Computed values

With DFT-PBEsol, we obtain for perovskite LuGaO₃ (Pnma, no. 62) a volume of 11 Å³/atom.